{"formula": "NbAs (niobium arsenide)", "sg": "I4₁md, #109", "case": "isolated 0.68 nm thick (112) slab, 6 atomic layers, unlike faces with the top one Nb-terminated, with 3.2 F atoms/nm² adsorbed in an ordered layer on the top face", "xc": "r2SCAN meta-GGA", "remark": "magnetic here, unlike the bulk, perhaps spuriously", "height of F above the film's highest atom [Å]": 1.37, "shortest distance from adsorbed F to Nb [Å]": 2.16}